## PbSe in Fm-3m, mode I cleavage on (110), stepped cut, 6.18 × 8.74 Å cell
r2SCAN results
remark: not checked against measurements
ideal work of separation to form two relaxed surfaces in the most favorable configuration found with r2SCAN: 0.645 J m⁻²

## rearranged form of amorphous Al2O3 with OH, after adsorbing 3.6 HF per nm², removal of one surface atom as H2O(g), 1.11 nm² cell
HSE06//r2SCAN+rVV10 results
remark: not checked against measurements; a rebuilt layer, which a real surface needn't reach; an upper bound; one patch of a glass that a learned potential made
lowest removal energy found among the sites, with any ligands supplied by the surface: 0.94 eV